Calculated properties

formula, case, theory, remark, "ΔG_rxn (25 °C, gas-phase byproduct, each gas at 1 bar) [eV]", "ΔG_rxn (400 °C, gas-phase byproduct, each gas at 1 bar) [eV]", "ΔG_rxn (900 °C, gas-phase byproduct, each gas at 1 bar) [eV]"
Si36N22C28H54 model of a-SiCN:H at 39 at% H, "reaction Si-H + H2 → Si-H + H2 of one molecule with one Si-H bond, attack at Si bearing 1 H and 3 N, leaving H attached to 1 Si, at one 1.46 Å bond selected for a low-energy product", r2SCAN+rVV10, "this method missed its lab check on reaction energies; the glass is a bond-switching model; an exchange, so it measures only a rearrangement of the glass", -0.41, -0.41, -0.42